non-crystalline HfO2 carrying 6.7 fluorine atoms per nm² of surface, surface Hf atom (bonded to 3 O and 3 F, and to Br of the adsorbate; 2.7 Å below the adsorbate-free surface's top heavy atom) beside intact adsorbed HBr, adsorbate coverage of 0.84 per nm² by HSE06 ΔSCF on r2SCAN+rVV10 geometries (remark: its lab check passed, but had no case like this; one small patch, and a learned potential made the glass; the surface is metastable, as it has a lower form; at best metastable, as a reacted form is lower; a bond of the surface opens; less sure for a transition metal in a compound) → EB(Hf 4f7/2) − EB(substrate Hf 4f7/2) 0.72 eV